formula, space group, functional, remark, net magnetic moment μ [μB/atom]
orthorhombic Pt₂SnBi, Pmmn, r2SCAN+rVV10, -, 0.00
monoclinic KCu₃Zr₂O₆, C2/m, DFT-r2SCAN, -, 0.00
orthorhombic YMgO, Cmce, DFT-r2SCAN, -, 0.00
Rh2InH2, I4/mmm, r2SCAN+rVV10, -, 0.00
orthorhombic PbMg₂O₄, Imma, DFT-r2SCAN, -, 0.00
tetragonal BaGaTh₆N₄, P4/mmm, DFT-r2SCAN, -, 0.00
monoclinic Li₂BaSrGa₂N₄, P2₁/c, r2SCAN+rVV10, -, 0.00
trigonal Zr₆O₂N, P3̄1m, DFT-r2SCAN, -, 0.00
orthorhombic BiAsSe, Pnma, r2SCAN+rVV10, -, 0.00
orthorhombic Ho₂ZrRe₂Si₃, Cmcm, DFT-r2SCAN, 4f moments left out, 0.00
tetragonal Ba₃Mg₂Sc₂As₂O₅, I4/mmm, DFT-r2SCAN, -, 0.00
tetragonal K₈Mg₈RhBi₇, P4mm, r2SCAN+rVV10, -, 0.00
rhombohedral SrIF, R3̄m, vdW-DF-cx, -, 0.00
tetragonal KBaNiUO₆, P4/nmm, DFT-r2SCAN, -, 0.00
Na4P2Se6, P21/c, r2SCAN+rVV10, -, 0.00
tetragonal BaNi₂Ge₂, I4/mmm, r2SCAN+rVV10, -, 0.00